First-principles data

Q: What does r2SCAN+rVV10 give for SrSb2S4 (P2_1/c, no. 14)?
A: The mass per unit volume is 4.33 g/cc, the formation energy with respect to competing phases is -2 meV atom⁻¹ and the cohesive energy is 3.80 eV/atom.

Task: estimate the r2SCAN meta-GGA result for Ti3Rh5 (Pbam, no. 55).
Answer: mass per unit volume 9.52 g/cc, formation energy with respect to competing phases -28 meV atom⁻¹, cohesive energy 5.98 eV/atom and density of states at the Fermi level 0.49 per eV per atom